Relaxed structures from a DFT study of interstitial H near the interface of SiO2 on Si0.75Ge0.25(110) strained to Si

They can include metastable forms and reference structures, such as a clean host or a free molecule. Learned potentials proposed many of the starting structures, and made any amorphous part.

A periodic cell (Ge24H7O73Si128, charge +1), relaxed in r2SCAN:
232
Lattice="10.8886 0 0 0 11.5491 0 -0.1192 0.8476 31.2664" pbc="T T T"
Si 1.502 0.312 0.608
Si 7.933 2.153 0.647
Si 1.518 4.076 0.555
Si 7.97 6.067 0.617
Si 1.467 7.89 0.645
Si 2.863 6.025 0.676
Si 2.731 9.87 0.702
Si 2.907 2.187 0.788
Si 6.681 4.127 0.833
Si 6.722 8.028 0.829
Si 8.085 9.931 0.796
Si 6.639 0.204 0.868
Si 0.003 0.29 2.495
Si 9.495 2.191 2.464
Si 0.017 4.109 2.461
Si 9.492 6.012 2.459
Ge 0.013 7.937 2.564
Si 9.54 9.911 2.618
Si 4.024 6.04 2.714
Si 3.987 9.892 2.694
Si 5.346 0.234 2.793
Si 4.048 2.169 2.802
Ge 5.398 4.115 2.806
Ge 5.397 7.984 2.783
Si 1.229 0.258 4.538
Si 8.152 2.182 4.47
Si 1.277 4.149 4.498
Si 8.192 6.031 4.49
Si 6.779 0.276 4.626
Si 2.659 6.037 4.607
Si 1.288 7.931 4.608
Ge 2.634 9.888 4.631
Ge 8.177 9.89 4.6
Ge 2.602 2.187 4.651
Si 6.846 4.118 4.657
Si 6.815 7.933 4.67
Si 10.835 0.231 6.506
Ge 9.454 2.158 6.486
Ge 10.856 4.138 6.505
Si 4.063 6.031 6.513
Si 9.483 6.075 6.465
Si 10.847 7.967 6.547
Si 5.44 0.246 6.563
Ge 4.056 2.195 6.601
Si 5.45 4.131 6.551
Si 5.417 7.959 6.569
Si 4.065 9.886 6.56
Si 9.496 9.876 6.583
Ge 8.1 6.049 8.418
Ge 1.321 0.253 8.475
Si 6.769 0.255 8.494
Si 2.679 2.206 8.544
Si 8.105 2.178 8.47
Si 1.313 4.094 8.499
Si 6.753 4.089 8.485
Ge 2.695 6.037 8.486
Si 1.316 7.984 8.477
Si 6.726 7.991 8.528
Si 2.717 9.861 8.496
Si 8.121 9.885 8.501
Si 9.46 2.175 10.403
Ge 5.393 4.111 10.449
Si 10.847 4.073 10.432
Ge 9.516 6.049 10.394
Si 4.049 6.068 10.449
Si -0.016 8.007 10.426
Si 9.476 9.886 10.426
Ge 5.381 11.803 10.448
Si 10.822 11.806 10.441
Si 3.986 2.191 10.482
Si 5.404 7.97 10.485
Si 4.013 9.849 10.463
Si 8.103 2.175 12.334
Si 2.647 2.184 12.415
Si 1.276 4.087 12.391
Si 6.758 4.085 12.398
Ge 2.636 6.046 12.375
Ge 8.112 6.04 12.383
Si 1.274 8.005 12.397
Si 2.669 9.883 12.398
Ge 8.123 9.88 12.409
Si 1.319 11.796 12.358
Si 6.739 11.825 12.412
Si 6.702 7.963 12.454
Si 4.007 2.192 14.341
Ge 9.488 2.186 14.275
Si 5.395 4.079 14.306
Si 9.508 6.063 14.31
Si 5.342 11.817 14.308
Si -0.042 4.132 14.35
Ge 4.011 6.025 14.393
Si -0.037 7.967 14.357
Si 5.359 8.002 14.409
Si 3.994 9.902 14.353
Si 9.471 9.855 14.388
Ge 0.007 11.77 14.358
Ge 8.07 2.128 16.227
Si 6.735 4.106 16.215
Ge 8.054 6.097 16.191
Si 6.642 11.772 16.245
Si 2.772 2.178 16.349
Si 1.284 4.003 16.308
Ge 1.342 7.954 16.342
Si 8.043 9.913 16.257
Si 1.393 11.826 16.323
Si 2.666 5.927 16.391
Si 6.639 8.031 16.394
Si 2.731 9.895 16.355
Si 9.487 6.339 18.042
Si 9.395 10.095 18.144
Si 5.585 4.067 18.231
Si 0.044 4.534 18.24
Si 10.77 8.212 18.235
Si 0.042 11.871 18.23
Si 9.242 1.923 18.278
Si 4.161 2.19 18.288
Si 4.091 5.918 18.287
Si 5.397 11.743 18.25
Si 5.266 7.926 18.385
Si 3.949 9.928 18.392
O 9.524 3.569 18.847
H 8.27 1.541 19.316
O 6.83 3.959 19.37
O 8.61 5.959 19.425
H 3.263 2.246 19.481
O 0.981 4.519 19.571
O 8.545 10.143 19.556
O 6.362 11.639 19.579
O 0.87 11.686 19.634
O 3.222 5.896 19.684
O 3.029 10.194 19.746
Si 8.302 4.427 19.791
O 6.083 7.659 19.809
Si 1.938 5.436 20.531
Si 0.256 8.031 20.547
Si 7.418 10.825 20.49
Si 1.741 10.706 20.601
O 1.108 6.727 21.018
H 9.796 7.942 21.123
O 0.924 9.401 21.079
O 8.691 4.08 21.287
Si 6.111 8.152 21.347
O 6.702 9.658 21.338
O 8.07 11.889 21.513
O 2.396 4.573 21.796
O 2.033 11.514 21.946
O 4.629 8.205 22.008
O 6.986 7.155 22.293
O 4.917 4.004 22.515
O 3.074 2.15 22.626
Si 3.33 3.732 22.79
Si 8.855 4.592 22.826
O 9.24 6.169 22.919
Si 7.674 0.833 23.006
O 6.549 1.986 22.952
Si 2.098 0.994 23.188
Si 6.088 3.432 23.498
O 10.033 3.737 23.491
O 7.406 4.37 23.519
Si 8.126 7.23 23.467
O 0.69 1.645 23.645
Si 4.448 8.328 23.62
O 8.422 8.825 23.66
O 8.991 1.342 23.755
O 7.04 11.144 23.787
O 3.216 9.285 23.987
Si 10.215 2.284 24.198
O 4.122 6.852 24.222
O 5.835 8.902 24.24
O 2.983 4.082 24.334
Si 7.243 9.686 24.414
O 2.709 11.783 24.48
O 0.801 10.093 24.83
H 0.362 9.245 24.926
O 5.437 3.364 24.988
O 7.867 6.754 25.008
Si 2.4 10.27 24.987
Si 3.992 3.821 25.588
O 10.134 2.491 25.803
Si 3.642 6.694 25.771
O 2.036 6.923 25.878
O 7.6 9.9 25.974
O 10.311 7.118 26.104
O 9.09 4.836 26.34
Si 8.836 6.43 26.275
O 4.084 5.249 26.352
H 6.69 12.246 26.446
O 3.402 2.672 26.541
O 2.877 10.023 26.517
O 4.402 7.865 26.568
Si 0.817 7.012 26.936
Si 9.48 3.398 26.977
Si 6.786 10.892 26.991
O 5.324 10.282 27.212
Si 4.087 9.278 27.294
O 8.141 2.768 27.642
O 8.144 7.013 27.61
O 1.424 1.309 27.759
Si 2.705 2.275 27.938
O 0.861 5.75 27.913
O 1.007 8.304 27.872
O 10.504 3.546 28.222
O 7.508 10.917 28.435
O 9.906 12.044 28.535
O 2.212 3.634 28.68
O 9.696 9.446 28.709
Si 0.815 4.437 28.828
O 3.854 8.865 28.844
O 3.754 1.466 28.87
O 7.395 4.937 28.916
Si 0.584 12.13 28.935
Si 7.463 3.339 29.002
Si 7.435 6.537 28.979
Si 0.371 9.189 29.048
O 5.939 2.829 29.09
O 5.928 7.134 29.069
O 1.142 10.615 29.105
Si 8.961 10.84 29.089
Si 4.774 7.973 29.846
Si 4.814 2.053 29.938
O 8.318 2.904 30.322
O 8.325 6.971 30.277
O 0.711 1.339 30.365
O 0.573 4.824 30.379
O 0.491 8.516 30.511
O 3.796 6.966 30.658
O 8.879 10.935 30.697
O 5.527 0.892 30.804
H 3.564 10.73 30.836
O 4.008 3.044 30.932
O 5.524 8.993 30.85
H 5.59 5.013 30.981

A periodic cell (Ge24H7O73Si128, net moment 1 μB), relaxed in r2SCAN:
232
Lattice="10.8886 0 0 0 11.5491 0 -0.1192 0.8476 31.2664" pbc="T T T"
Si 1.506 4.095 0.537
Si 1.49 0.325 0.609
Si 7.931 2.162 0.622
Si 7.965 6.08 0.62
Si 1.461 7.902 0.647
Si 2.859 6.038 0.67
Si 2.723 9.884 0.697
Si 6.63 0.217 0.844
Si 2.899 2.204 0.764
Si 6.681 4.136 0.826
Si 6.71 8.038 0.832
Si 8.073 9.937 0.797
Si 9.492 2.205 2.446
Si 0.016 4.124 2.447
Si 0.002 0.307 2.497
Si 9.492 6.028 2.456
Ge 0.012 7.954 2.564
Si 9.537 9.928 2.613
Si 4.024 6.051 2.704
Si 3.985 9.909 2.687
Si 5.345 0.251 2.774
Si 4.043 2.184 2.78
Ge 5.4 4.126 2.801
Ge 5.392 7.998 2.784
Si 1.234 0.275 4.536
Si 8.156 2.198 4.456
Si 1.28 4.164 4.482
Si 8.195 6.048 4.486
Si 6.779 0.294 4.611
Ge 2.609 2.204 4.638
Si 2.663 6.051 4.595
Si 1.294 7.948 4.604
Ge 2.64 9.906 4.63
Ge 8.18 9.909 4.594
Si 6.851 4.133 4.651
Si 6.819 7.951 4.663
Si 10.845 0.251 6.504
Ge 9.46 2.176 6.471
Si 5.463 4.15 6.549
Ge 10.862 4.156 6.487
Si 4.074 6.049 6.498
Si 9.49 6.094 6.459
Si 10.856 7.986 6.544
Si 5.45 0.264 6.554
Ge 4.068 2.214 6.587
Si 5.427 7.978 6.563
Si 4.073 9.905 6.56
Si 9.505 9.896 6.574
Ge 8.116 6.07 8.418
Ge 1.336 0.276 8.469
Si 6.782 0.273 8.484
Si 2.694 2.229 8.529
Si 8.118 2.197 8.459
Si 1.326 4.115 8.474
Si 6.767 4.11 8.488
Ge 2.709 6.058 8.467
Si 1.329 8.004 8.474
Si 6.741 8.014 8.519
Si 2.73 9.882 8.501
Si 8.138 9.906 8.492
Si 9.479 2.196 10.385
Si -0.022 4.096 10.404
Si 4.068 6.096 10.424
Ge 9.533 6.072 10.396
Si 0.007 8.03 10.429
Si 9.503 9.912 10.411
Ge 5.397 11.824 10.441
Si 10.847 11.83 10.439
Si 4.004 2.211 10.465
Ge 5.408 4.135 10.455
Si 5.422 7.998 10.475
Si 4.026 9.873 10.473
Si 8.121 2.204 12.312
Si 1.313 4.112 12.345
Ge 2.667 6.079 12.345
Si 2.672 2.197 12.397
Si 6.77 4.106 12.413
Ge 8.124 6.067 12.385
Si 1.299 8.034 12.405
Si 6.733 8.009 12.434
Si 2.7 9.912 12.429
Ge 8.154 9.913 12.386
Si 1.335 11.817 12.366
Si 6.762 11.846 12.402
Ge 9.516 2.227 14.236
Si 4.038 2.183 14.316
Si 5.405 4.088 14.33
Si 0.004 4.163 14.29
Ge 4.089 6.087 14.324
Si 9.53 6.075 14.301
Si 5.402 11.836 14.325
Si -0.033 7.998 14.355
Si 5.417 8.052 14.398
Si 4.008 9.937 14.418
Si 9.483 9.884 14.373
Ge 0.018 11.797 14.365
Si 1.454 4.125 16.148
Ge 8.164 2.205 16.226
Ge 8.086 6.055 16.192
Si 2.758 2.18 16.282
Si 6.717 4.113 16.267
Si 2.72 6.062 16.256
Si 8.084 9.918 16.262
Si 6.745 11.828 16.252
Ge 1.301 8 16.366
Si 6.707 8.019 16.376
Si 2.689 9.96 16.426
Si 1.305 11.884 16.384
Si 9.634 2.411 18.106
Si 0.198 4.238 18.068
Si 9.509 5.973 18.064
Si 4.108 2.191 18.229
Si 5.424 4.129 18.243
Si 4.02 6.007 18.195
Si 9.386 9.962 18.196
Si 5.456 11.812 18.218
Si 5.318 7.934 18.348
Si 10.671 7.99 18.259
Si 4.053 9.958 18.402
Si 10.815 11.81 18.418
O 8.574 2.838 19.293
H 3.198 2.182 19.413
O 8.582 5.573 19.374
O 1.05 4.338 19.49
O 1.172 11.48 19.451
O 6.443 11.758 19.539
H 9.89 0.831 19.557
O 6.355 4.179 19.615
O 3.087 6.016 19.553
O 8.443 10.02 19.555
O 6.104 7.661 19.793
Si 7.939 4.188 19.926
O 3.326 10.165 19.883
Si 1.915 5.345 20.432
Si 0.3 7.933 20.539
Si 7.395 10.84 20.468
Si 1.916 10.598 20.579
O 0.999 6.539 21.02
O 1.147 9.239 20.991
H 9.878 8.009 21.211
Si 6.094 8.178 21.321
O 6.585 9.721 21.314
O 8.292 4.123 21.477
O 8.085 11.856 21.52
O 2.525 4.516 21.664
O 1.997 11.464 21.933
O 4.617 8.166 22
O 6.997 7.212 22.282
O 3.12 2.104 22.588
O 4.974 3.984 22.573
Si 3.378 3.693 22.735
Si 8.747 4.597 22.935
Si 7.71 0.82 23.007
O 6.622 2.008 23
O 9.199 6.16 23.005
Si 2.11 0.973 23.148
O 9.991 3.713 23.436
Si 8.109 7.272 23.475
O 0.728 1.678 23.623
Si 6.103 3.411 23.599
Si 4.444 8.314 23.604
O 8.418 8.867 23.654
O 9.05 1.268 23.761
O 7.394 4.367 23.817
O 7.022 11.164 23.802
O 3.201 9.26 23.97
Si 10.23 2.283 24.164
O 4.126 6.844 24.225
O 5.818 8.914 24.235
O 2.953 4.061 24.265
Si 7.225 9.702 24.412
O 2.702 11.764 24.457
H 0.36 9.215 24.834
O 0.787 10.073 24.814
O 5.358 3.271 25.042
O 7.831 6.845 25.036
Si 2.387 10.253 24.96
Si 3.909 3.796 25.557
O 10.137 2.532 25.772
Si 3.618 6.688 25.759
O 2.014 6.952 25.854
O 7.584 9.902 25.977
O 10.296 7.164 26.109
O 9.088 4.883 26.323
O 4.011 5.223 26.325
Si 8.818 6.477 26.272
O 3.268 2.675 26.511
O 2.859 10.006 26.496
H 6.685 12.25 26.478
O 4.381 7.839 26.585
Si 9.472 3.436 26.94
Si 0.807 7.035 26.925
Si 6.768 10.884 26.994
O 5.299 10.28 27.188
Si 4.069 9.269 27.28
O 8.131 2.802 27.606
O 8.144 7.04 27.625
O 1.375 1.308 27.782
Si 2.652 2.279 27.938
O 0.866 5.758 27.886
O 1.012 8.306 27.887
O 10.48 3.575 28.203
O 7.476 10.879 28.448
O 9.864 12.034 28.541
O 2.179 3.631 28.704
O 9.683 9.432 28.705
O 3.739 1.485 28.841
Si 0.792 4.458 28.817
O 3.846 8.884 28.841
O 7.38 4.955 28.911
Si 7.455 3.356 28.974
Si 7.428 6.554 28.983
Si 0.539 12.129 28.953
O 5.932 2.84 29.061
O 5.923 7.153 29.073
Si 0.357 9.187 29.055
O 1.112 10.62 29.124
Si 8.934 10.817 29.089
Si 4.765 7.992 29.842
Si 4.803 2.067 29.909
O 8.308 2.913 30.294
O 8.32 6.983 30.281
O 0.661 1.34 30.382
O 0.549 4.859 30.366
O 0.476 8.517 30.519
O 3.785 6.98 30.648
O 8.868 10.912 30.697
O 5.52 0.908 30.777
H 3.553 10.748 30.828
O 4.002 3.056 30.908
O 5.51 9.007 30.853
H 5.587 5.032 30.977

A periodic cell (Ge24H7O73Si128, net moment 1 μB), relaxed in r2SCAN:
232
Lattice="10.8886 0 0 0 11.5491 0 -0.1192 0.8476 31.2664" pbc="T T T"
Si 1.518 4.099 0.542
Si 1.502 0.327 0.616
Si 7.942 2.164 0.627
Si 7.973 6.08 0.626
Si 1.471 7.904 0.65
Si 2.87 6.043 0.671
Si 2.734 9.885 0.703
Si 6.644 0.216 0.848
Si 2.911 2.206 0.77
Si 6.69 4.136 0.834
Si 6.719 8.038 0.836
Si 8.085 9.936 0.801
Si 0.013 0.303 2.502
Si 9.502 2.201 2.454
Si 0.028 4.119 2.454
Si 9.502 6.023 2.461
Ge 0.022 7.949 2.568
Si 9.548 9.923 2.618
Si 4.036 6.045 2.707
Si 3.997 9.904 2.691
Si 5.358 0.247 2.779
Si 4.054 2.179 2.787
Ge 5.411 4.121 2.81
Ge 5.403 7.993 2.789
Si 1.244 0.266 4.54
Si 8.168 2.189 4.467
Si 1.291 4.154 4.491
Si 8.208 6.038 4.493
Si 6.792 0.285 4.617
Ge 2.621 2.194 4.646
Si 2.675 6.041 4.601
Si 1.306 7.938 4.608
Ge 2.651 9.897 4.633
Ge 8.191 9.899 4.6
Si 6.862 4.124 4.661
Si 6.83 7.94 4.668
Si 10.856 0.237 6.508
Ge 9.471 2.162 6.487
Ge -0.014 4.142 6.499
Si 4.085 6.033 6.506
Si 9.502 6.079 6.467
Si -0.02 7.971 6.549
Si 5.464 0.25 6.56
Ge 4.081 2.2 6.595
Si 5.476 4.135 6.561
Si 5.439 7.962 6.569
Si 4.087 9.89 6.561
Si 9.516 9.881 6.58
Ge 8.13 6.049 8.427
Ge 1.349 0.256 8.47
Si 6.794 0.255 8.493
Si 2.706 2.21 8.537
Si 8.13 2.179 8.48
Si 1.337 4.094 8.488
Si 6.778 4.09 8.503
Ge 2.721 6.037 8.478
Si 1.342 7.984 8.478
Si 6.753 7.992 8.525
Si 2.743 9.862 8.5
Si 8.149 9.886 8.499
Si 9.49 2.174 10.414
Si -0.007 4.069 10.424
Ge 9.55 6.045 10.403
Si 4.078 6.066 10.438
Si 0.021 8.004 10.433
Si 9.514 9.886 10.419
Si -0.031 11.806 10.437
Ge 5.407 11.803 10.447
Si 4.015 2.191 10.474
Ge 5.425 4.109 10.476
Si 5.434 7.968 10.48
Si 4.041 9.846 10.469
Si 2.686 2.175 12.409
Si 8.14 2.175 12.354
Si 1.315 4.08 12.376
Si 6.789 4.08 12.439
Ge 2.678 6.04 12.362
Ge 8.148 6.032 12.392
Si 1.31 7.999 12.41
Si 6.751 7.963 12.436
Si 2.713 9.878 12.417
Ge 8.154 9.886 12.39
Si 1.354 11.789 12.352
Si 6.772 11.825 12.406
Si 4.064 2.176 14.322
Ge 9.513 2.19 14.307
Si 0.003 4.122 14.33
Si 9.532 6.038 14.324
Si -0.042 7.97 14.347
Ge 0.027 11.765 14.336
Si 5.413 11.814 14.325
Si 5.451 4.058 14.377
Ge 4.085 6.03 14.355
Si 5.432 7.989 14.394
Si 4.061 9.887 14.373
Si 9.482 9.855 14.375
Si 1.384 4.073 16.241
Ge 8.095 6.009 16.224
Si 2.802 2.197 16.294
Si 6.746 4.05 16.346
Si 2.657 6.024 16.258
Ge 1.298 7.989 16.342
Si 8.064 9.875 16.256
Si 1.452 11.83 16.256
Si 6.745 11.796 16.255
Ge 8.217 2.125 16.351
Si 6.699 7.973 16.386
Si 2.763 9.891 16.36
Si 9.505 5.969 18.11
Si 9.414 9.953 18.143
Si 0.074 11.699 18.121
Si 0.128 4.139 18.207
Si 3.949 6.046 18.18
Si 10.694 7.978 18.245
Si 5.463 11.811 18.221
Si 4.131 2.2 18.267
Si 5.37 4.202 18.289
Si 9.496 2.353 18.436
Si 5.29 7.945 18.353
Si 4.032 9.976 18.379
O 8.169 3.11 19.1
H 3.183 2.137 19.42
O 8.507 5.766 19.42
O 0.919 11.524 19.519
O 6.466 11.739 19.529
H 9.774 1.452 19.623
O 1.054 4.329 19.571
O 3.035 6.072 19.553
O 8.589 10.158 19.558
O 6.17 4.501 19.722
O 6.092 7.679 19.787
O 3.173 10.237 19.776
Si 7.77 4.416 19.944
Si 1.901 5.384 20.468
Si 0.27 7.953 20.539
Si 7.459 10.874 20.46
Si 1.804 10.643 20.557
O 0.966 6.569 21.048
O 1.09 9.27 21.015
H 9.825 8.019 21.166
Si 6.127 8.196 21.312
O 6.69 9.714 21.285
O 8.271 4.194 21.445
O 8.097 11.911 21.522
O 2.552 4.598 21.706
O 1.968 11.514 21.897
O 4.651 8.234 21.994
O 7.009 7.218 22.282
O 3.104 2.146 22.562
O 4.983 4.003 22.595
Si 3.386 3.727 22.749
Si 8.744 4.624 22.915
Si 7.713 0.843 23.017
O 6.629 2.031 23.02
O 9.215 6.18 23.012
Si 2.102 1.008 23.124
O 9.975 3.712 23.393
Si 8.122 7.29 23.478
O 0.724 1.701 23.619
Si 6.113 3.434 23.617
Si 4.463 8.345 23.6
O 8.433 8.885 23.651
O 9.049 1.272 23.792
O 7.403 4.394 23.815
O 7.019 11.172 23.784
O 3.222 9.292 23.967
Si 10.227 2.303 24.159
O 4.132 6.872 24.21
O 5.838 8.925 24.247
O 2.963 4.065 24.286
Si 7.242 9.721 24.411
O 2.713 11.794 24.422
O 0.804 10.108 24.805
H 0.376 9.251 24.85
Si 2.404 10.289 24.949
O 7.841 6.868 25.04
O 5.378 3.297 25.065
Si 3.925 3.816 25.575
Si 3.624 6.712 25.746
O 10.15 2.572 25.763
O 2.019 6.965 25.844
O 7.61 9.934 25.971
O 10.305 7.18 26.119
O 9.089 4.904 26.328
O 4.025 5.254 26.323
Si 8.825 6.498 26.277
H 6.705 0.725 26.487
O 3.291 2.696 26.532
O 2.878 10.048 26.487
O 4.381 7.867 26.572
Si 9.481 3.459 26.941
Si 0.821 7.05 26.925
Si 6.787 10.905 26.994
O 5.319 10.298 27.177
Si 4.08 9.296 27.271
O 8.146 2.814 27.609
O 8.148 7.056 27.63
O 1.385 1.326 27.789
O 0.887 5.777 27.892
O 1.034 8.325 27.881
Si 2.664 2.294 27.952
O 10.492 3.598 28.202
O 7.491 10.886 28.449
O 9.877 12.043 28.548
O 2.189 3.645 28.718
O 9.701 9.44 28.704
Si 0.804 4.475 28.822
O 3.864 8.906 28.833
O 3.746 1.491 28.854
O 7.383 4.962 28.91
Si 7.466 3.363 28.977
Si 7.432 6.562 28.985
Si 0.551 12.14 28.959
O 5.944 2.84 29.065
O 5.926 7.16 29.071
Si 0.377 9.198 29.054
O 1.128 10.633 29.126
Si 8.949 10.822 29.093
Si 4.771 8.005 29.838
Si 4.817 2.07 29.917
O 8.319 2.923 30.297
O 8.323 6.986 30.285
O 0.672 1.347 30.389
O 0.556 4.872 30.371
O 0.495 8.523 30.516
O 3.786 6.996 30.641
O 8.881 10.909 30.701
O 5.533 0.908 30.782
H 3.563 10.749 30.832
O 4.018 3.059 30.918
O 5.521 9.012 30.855
H 5.594 5.034 30.985

A periodic cell (Ge24H7O73Si128, charge +1), relaxed in r2SCAN:
232
Lattice="10.8886 0 0 0 11.5491 0 -0.1192 0.8476 31.2664" pbc="T T T"
Si 1.513 4.104 0.547
Si 1.494 0.33 0.617
Si 7.934 2.165 0.629
Si 7.968 6.082 0.635
Si 2.864 6.046 0.678
Si 1.464 7.907 0.655
Si 2.726 9.889 0.702
Si 6.635 0.219 0.85
Si 2.902 2.209 0.769
Si 6.684 4.138 0.835
Si 6.715 8.041 0.844
Si 8.077 9.94 0.807
Si 0.005 0.31 2.505
Si 9.496 2.208 2.452
Si 0.019 4.125 2.455
Si 9.497 6.03 2.466
Ge 0.015 7.957 2.572
Si 9.542 9.931 2.622
Si 4.03 6.054 2.712
Si 3.988 9.911 2.691
Si 5.347 0.253 2.779
Si 4.046 2.186 2.786
Ge 5.402 4.128 2.808
Ge 5.394 8.001 2.793
Si 1.237 0.276 4.54
Si 8.158 2.199 4.46
Si 1.284 4.164 4.488
Si 8.198 6.049 4.492
Si 6.783 0.295 4.614
Ge 2.611 2.204 4.643
Si 2.665 6.052 4.6
Si 1.297 7.949 4.609
Ge 2.641 9.907 4.632
Ge 8.182 9.91 4.6
Si 6.854 4.134 4.657
Si 6.823 7.952 4.669
Si 10.846 0.25 6.506
Ge 9.463 2.175 6.473
Ge -0.025 4.155 6.491
Si 4.077 6.048 6.5
Si 9.493 6.092 6.464
Si 10.858 7.985 6.548
Si 5.452 0.263 6.555
Ge 4.071 2.213 6.589
Si 5.464 4.149 6.552
Si 5.429 7.977 6.566
Si 4.077 9.904 6.559
Si 9.508 9.895 6.578
Ge 8.116 6.067 8.419
Ge 1.341 0.273 8.466
Si 6.784 0.271 8.484
Si 2.696 2.226 8.53
Si 8.119 2.195 8.459
Si 1.329 4.112 8.477
Si 6.769 4.107 8.49
Ge 2.711 6.055 8.466
Si 1.332 8.001 8.474
Si 6.743 8.011 8.52
Si 2.732 9.879 8.498
Si 8.138 9.904 8.494
Si 9.482 2.193 10.383
Si -0.019 4.091 10.406
Si 4.07 6.09 10.421
Ge 9.538 6.067 10.393
Si 0.008 8.025 10.427
Si 9.506 9.907 10.41
Ge 5.397 11.821 10.44
Si 10.847 11.826 10.431
Si 4.006 2.208 10.466
Ge 5.41 4.13 10.458
Si 5.423 7.992 10.474
Si 4.029 9.868 10.468
Si 8.123 2.199 12.309
Si 1.313 4.106 12.349
Ge 2.663 6.072 12.338
Si 2.674 2.193 12.4
Si 6.776 4.104 12.414
Ge 8.132 6.059 12.38
Si 1.297 8.026 12.403
Si 6.739 7.996 12.43
Si 2.7 9.902 12.418
Ge 8.152 9.907 12.383
Si 1.339 11.811 12.352
Si 6.766 11.841 12.397
Ge 9.52 2.229 14.234
Si 4.054 2.185 14.312
Si 5.41 4.094 14.331
Si 0.005 4.163 14.299
Ge 4.078 6.077 14.317
Si 9.523 6.069 14.309
Ge 0.002 11.783 14.338
Si 5.407 11.827 14.319
Si -0.037 7.988 14.354
Si 5.422 8.029 14.389
Si 4.031 9.917 14.387
Si 9.474 9.865 14.374
Ge 8.111 2.196 16.189
Si 1.443 4.119 16.167
Ge 8.082 6.052 16.204
Si 2.807 2.214 16.294
Si 6.689 4.124 16.292
Si 2.714 6.06 16.255
Si 8.064 9.892 16.259
Si 6.726 11.804 16.263
Si 1.421 11.875 16.272
Ge 1.296 7.993 16.361
Si 6.678 8.002 16.389
Si 2.743 9.917 16.402
Si 9.458 2.594 18.093
Si 0.201 4.243 18.103
Si 9.493 5.971 18.087
Si 3.979 6.027 18.21
Si 9.376 9.863 18.179
Si 0.16 11.472 18.188
Si 5.465 11.811 18.24
Si 4.121 2.192 18.265
Si 5.391 4.163 18.28
Si 10.71 7.943 18.296
Si 5.306 7.934 18.381
Si 4.052 9.964 18.413
H 10.07 1.176 18.566
O 8.448 2.919 19.315
H 3.181 2.154 19.425
O 8.557 5.628 19.405
O 1.036 4.295 19.527
O 3.014 6.039 19.545
O 6.477 11.756 19.537
O 8.577 10.15 19.583
O 0.967 11.395 19.582
O 6.285 4.292 19.671
O 6.12 7.667 19.806
O 3.252 10.218 19.846
Si 7.864 4.286 19.992
Si 1.899 5.32 20.462
Si 7.45 10.881 20.486
Si 0.301 7.898 20.599
Si 1.882 10.559 20.65
O 0.949 6.479 21.065
O 1.196 9.164 21.072
H 9.863 8.015 21.23
Si 6.133 8.193 21.337
O 6.668 9.722 21.292
O 8.258 4.181 21.52
O 8.11 11.915 21.531
O 2.564 4.502 21.662
O 4.654 8.215 22.007
O 1.983 11.468 21.959
O 7.029 7.223 22.294
O 3.139 2.097 22.588
O 4.997 3.984 22.599
Si 3.404 3.684 22.753
Si 7.733 0.84 23.038
O 6.656 2.032 23.039
Si 8.748 4.619 22.985
O 9.219 6.175 23.046
Si 2.121 0.986 23.176
O 9.986 3.706 23.435
Si 8.128 7.292 23.508
O 0.745 1.702 23.636
Si 6.118 3.425 23.645
Si 4.467 8.337 23.618
O 8.442 8.886 23.67
O 9.077 1.255 23.8
O 7.029 11.166 23.786
O 7.401 4.389 23.872
O 3.231 9.292 23.976
Si 10.245 2.292 24.191
O 4.132 6.864 24.221
O 5.848 8.919 24.247
O 2.96 4.055 24.272
Si 7.247 9.72 24.43
O 2.715 11.777 24.475
O 0.803 10.087 24.803
H 0.355 9.248 24.93
Si 2.4 10.264 24.977
O 5.359 3.276 25.074
O 7.837 6.87 25.062
Si 3.906 3.805 25.578
O 10.156 2.556 25.791
Si 3.622 6.707 25.759
O 2.021 6.977 25.854
O 7.605 9.938 25.988
O 10.306 7.181 26.122
O 9.098 4.9 26.332
O 4.008 5.241 26.325
Si 8.829 6.494 26.295
H 6.69 0.725 26.498
O 3.257 2.688 26.527
O 2.862 10.01 26.511
O 4.393 7.854 26.582
Si 0.82 7.046 26.935
Si 9.479 3.455 26.959
Si 6.773 10.907 27.01
O 5.306 10.294 27.181
Si 4.08 9.278 27.289
O 8.137 2.814 27.612
O 8.157 7.052 27.647
O 1.373 1.317 27.796
O 0.889 5.762 27.883
O 1.02 8.315 27.9
Si 2.65 2.286 27.957
O 10.482 3.595 28.224
O 7.474 10.887 28.466
O 9.863 12.041 28.552
O 2.182 3.636 28.728
O 9.685 9.438 28.712
Si 0.801 4.473 28.83
O 3.861 8.892 28.848
O 3.742 1.488 28.85
O 7.385 4.961 28.921
Si 7.458 3.362 28.982
Si 7.435 6.559 29
Si 0.536 12.136 28.966
O 5.935 2.844 29.066
O 5.93 7.159 29.085
Si 0.359 9.194 29.067
O 1.112 10.628 29.138
Si 8.936 10.822 29.102
Si 4.809 2.07 29.916
Si 4.772 7.997 29.853
O 8.31 2.917 30.302
O 8.326 6.986 30.299
O 0.658 1.347 30.395
O 0.555 4.884 30.375
O 0.476 8.522 30.531
O 3.788 6.988 30.655
O 8.875 10.912 30.71
O 5.525 0.91 30.783
H 3.558 10.751 30.834
O 4.009 3.059 30.919
O 5.515 9.012 30.867
H 5.588 5.037 30.987
